Computed values

| Formula | Case | Functional | Remark | Result |
|---|---|---|---|---|
| reaction Ir(cyclo[CCH2CH2CHCHCH2CH2CH])* → Ir* + cyclo[CCH2CH2CHCHCH2CH2CH]* on Ir(111) precovered with 3.9 C per nm² | supercell area of 1.03 nm² | harmonic transition-state theory on r2SCAN+rVV10//rev-vdW-DF2 | the same calculation in rev-vdW-DF2 missed its lab check on clean surfaces' barriers; the layer rearranges into a higher form than its reference, and a lower one may exist; the search may have missed a lower arrangement of the layer; a lower path may have been missed; DFT didn't follow the whole path | log10 of the forward rate constant in s⁻¹ (200 °C) -11.3; log10 of the forward rate constant in s⁻¹ (300 °C) -7.1; log10 of the forward rate constant in s⁻¹ (400 °C) -4.1; log10 of the backward rate constant in s⁻¹ (300 °C, per site at unit coverages) 6.9 |
| decomposition of adsorbed Ru(PF3)5 to adsorbed Ru(PF3)4 and adsorbed PF3 on Ru(0001) with 3.8 preadsorbed N atoms per nm² | supercell area of 1.59 nm² | harmonic transition-state theory on RPBE//rev-vdW-DF2 | the barrier may be too high, as the path starts above the reactants' lowest state; further bonds break past the saddle; the reactant is unbound in this method, so this means little | log10 of the forward rate constant in s⁻¹ (200 °C) -15.6; log10 of the forward rate constant in s⁻¹ (300 °C) -10.6; log10 of the forward rate constant in s⁻¹ (400 °C) -7.2 |
| surface reaction MoOCl4_ads → MoOCl3_ads + Cl_ads on Mo(110) with 10.7 × 10¹⁴ cm⁻² of preadsorbed NH | supercell area of 1.12 nm² | harmonic transition-state theory on rev-vdW-DF2 | this method missed its lab check on clean surfaces' barriers; the layer rearranges into a higher form than its reference, and a lower one may exist; may be too fast, as any rise to the separated fragments isn't counted | log10 of the forward rate constant in s⁻¹ (200 °C) 9.9; log10 of the forward rate constant in s⁻¹ (300 °C) 10.3; log10 of the forward rate constant in s⁻¹ (400 °C) 10.7; log10 of the reaction probability per collision from the gas (300 °C, if the layer doesn't block it) 0.0 |
| the reaction CH3CCH* → CH3C* + CH* on Si-terminated C54-TiSi2(111) | - | harmonic transition-state theory on r2SCAN+rVV10//rev-vdW-DF2 | the same calculation in rev-vdW-DF2 missed its lab check on barriers | log10 of the forward rate constant in s⁻¹ (200 °C) -0.8; log10 of the forward rate constant in s⁻¹ (300 °C) 1.6; log10 of the forward rate constant in s⁻¹ (400 °C) 3.4; log10 of the backward rate constant in s⁻¹ (300 °C, per site at unit coverages) 5.1; log10 of the reaction probability per collision from the gas (300 °C) 0.0 |
| dissociation of adsorbed C2H2 into adsorbed CHC and H on the Co/Si-terminated CoSi(100) surface | - | harmonic transition-state theory on optB88-vdW//rev-vdW-DF2 | the same calculation in rev-vdW-DF2 missed its lab check on barriers | log10 of the forward rate constant in s⁻¹ (200 °C) 5.7; log10 of the forward rate constant in s⁻¹ (300 °C) 7.0; log10 of the forward rate constant in s⁻¹ (400 °C) 8.0; log10 of the backward rate constant in s⁻¹ (300 °C, per site at unit coverages) 9.9; log10 of the reaction probability per collision from the gas (300 °C) 0.0 |
| elementary step CH3CH2CH2CH* + * → CH3CH2CH2C* + H* on Co(0001) | - | harmonic transition-state theory on optB88-vdW//rev-vdW-DF2 | the same calculation in rev-vdW-DF2 missed its lab check on barriers | log10 of the forward rate constant in s⁻¹ (200 °C) 12.5; log10 of the forward rate constant in s⁻¹ (300 °C) 12.7; log10 of the forward rate constant in s⁻¹ (400 °C) 12.8; log10 of the backward rate constant in s⁻¹ (300 °C, per site at unit coverages) 7.2 |
| CCC* → C2* + C* on Al-terminated Al3Ti(110) | - | harmonic transition-state theory on r2SCAN+rVV10//rev-vdW-DF2 | the same calculation in rev-vdW-DF2 missed its lab check on barriers; the surface itself rearranges; the barrier may be too low, as DFT didn't follow the whole path | log10 of the forward rate constant in s⁻¹ (200 °C) -14.0; log10 of the forward rate constant in s⁻¹ (300 °C) -9.2; log10 of the forward rate constant in s⁻¹ (400 °C) -5.9; log10 of the backward rate constant in s⁻¹ (300 °C, per site at unit coverages) 5.1 |
| loss of one H atom from adsorbed SiHI3 to the surface, forming SiI3* and H*, on Si-terminated CoSi2(111) | - | harmonic transition-state theory on r2SCAN+rVV10//rev-vdW-DF2 | the same calculation in rev-vdW-DF2 missed its lab check on barriers; the saddle is mainly another motion than the bond's breaking | log10 of the forward rate constant in s⁻¹ (200 °C) 11.7; log10 of the forward rate constant in s⁻¹ (300 °C) 11.9; log10 of the forward rate constant in s⁻¹ (400 °C) 12.0; log10 of the backward rate constant in s⁻¹ (300 °C, per site at unit coverages) -1.0; log10 of the reaction probability per collision from the gas (300 °C) -0.3 |
| reaction Al(N(CH3)2)2(iPr-amd)* → Al(N(CH3)2)(iPr-amd)* + N(CH3)2* on Al/Ni-terminated NiAl(110) | iPr-amd: N,N'-diisopropylacetamidinate | harmonic transition-state theory on rev-vdW-DF2 | this method missed its lab check on barriers | log10 of the forward rate constant in s⁻¹ (200 °C) 9.0; log10 of the forward rate constant in s⁻¹ (300 °C) 9.5; log10 of the forward rate constant in s⁻¹ (400 °C) 9.9; log10 of the backward rate constant in s⁻¹ (300 °C, per site at unit coverages) 5.9; log10 of the reaction probability per collision from the gas (300 °C) 0.0 |
| the reaction MoO2Cl2* + Si* → MoO2Cl* + SiCl* on Si-terminated tetragonal MoSi2(112) precovered with 16.9 Si per nm² | 1.24 nm² cell | harmonic transition-state theory on rev-vdW-DF2 | this method missed its lab check on clean surfaces' barriers; the surface itself rearranges; the layer rearranges into a lower form than its reference; the layer has a lower arrangement that the search missed; the barrier may be too low, as DFT didn't follow the whole path; DFT didn't follow the whole path; may be too fast, as any rise to the separated fragments isn't counted | log10 of the forward rate constant in s⁻¹ (200 °C, per site at unit coverages) 10.0; log10 of the forward rate constant in s⁻¹ (300 °C, per site at unit coverages) 10.3; log10 of the forward rate constant in s⁻¹ (400 °C, per site at unit coverages) 10.5 |
| elementary step CH3CNHC* + * → CH3CNC* + H* on Rh(111) | - | harmonic transition-state theory on rev-vdW-DF2 | this method missed its lab check on barriers | log10 of the forward rate constant in s⁻¹ (200 °C) 0.6; log10 of the forward rate constant in s⁻¹ (300 °C) 2.7; log10 of the forward rate constant in s⁻¹ (400 °C) 4.2; log10 of the backward rate constant in s⁻¹ (300 °C, per site at unit coverages) 1.7 |
| dissociation of adsorbed SiClCH3 into adsorbed SiCH3 and Cl on the Ni/Si-terminated NiSi(111) surface | - | harmonic transition-state theory on rev-vdW-DF2 | this method missed its lab check on barriers | log10 of the forward rate constant in s⁻¹ (200 °C) 9.6; log10 of the forward rate constant in s⁻¹ (300 °C) 10.1; log10 of the forward rate constant in s⁻¹ (400 °C) 10.5; log10 of the backward rate constant in s⁻¹ (300 °C, per site at unit coverages) 2.5 |
| the reaction Al(C2H5)(Cp)* → Al(C2H5)* + (Cp)* on Al-terminated θ-CuAl2(001) | - | harmonic transition-state theory on optB88-vdW//rev-vdW-DF2 | the same calculation in rev-vdW-DF2 missed its lab check on barriers; a bond is so stretched that an adsorbate may be little more than its pieces; the saddle has no imaginary mode on a rigid slab | log10 of the forward rate constant in s⁻¹ (200 °C) 12.2; log10 of the forward rate constant in s⁻¹ (300 °C) 12.2; log10 of the forward rate constant in s⁻¹ (400 °C) 12.2 |
| loss of one H atom from adsorbed CH2OH to the surface, forming HCHO* and H*, on Si-terminated TaSi2(10-12) | - | harmonic transition-state theory on r2SCAN+rVV10//rev-vdW-DF2 | the same calculation in rev-vdW-DF2 missed its lab check on barriers | log10 of the forward rate constant in s⁻¹ (200 °C) 5.3; log10 of the forward rate constant in s⁻¹ (300 °C) 6.6; log10 of the forward rate constant in s⁻¹ (400 °C) 7.5 |